Simulation summary

| formula | case | functional | remark | in-plane infrared intensity Ix + Iy per cell [km/mol] |
|---|---|---|---|---|
| a-SiO2 surface at a coverage of 4.1 OH/nm² | band of the Si-O stretch of OH bonded to Mo and Si (mixed with the Si-O stretch of OH bonded to Si; one mode per cell) at the reacting site before the step O-H* + O-MoOCl3* → (O)2MoOCl2* + HCl (earlier: MoOCl4 binds at O-H and loses Cl as HCl), supercell cross-section 1.5 nm² | PBEsol | not checked against measurements; one small patch, and a learned potential made the glass; rough, from few k-points | 590 |